Compound  Case  Theory  Remark  Result
ferroelectric orthorhombic zirconia  Si_{i}  r2SCAN  -  Bader charge of the Si atom (defect charge +4) 3.32 e; Bader charge of the Si atom (defect charge +2) 2.26 e; Bader charge of the Si atom (defect charge 0) 1.04 e
amorphous SiO2 with 1.4 free OH per nm²  top Si atom (originally bonded to 4 O) carrying 1 OCH3 (the surface has 1 H on its O atoms), 1.45 nm² cell  r²SCAN+rVV10  one patch of a glass that a learned potential made; the site is in a strained three-membered ring; the surface is metastable, as it has a lower form  Bader charge of the Si atom 3.34 e; total Bader charge of the ligands -0.81 e; outward displacement of the Si atom -0.26 Å; length of the Si atom's shortest bond to the surface 1.60 Å; number of the Si atom's remaining bonds to the surface 2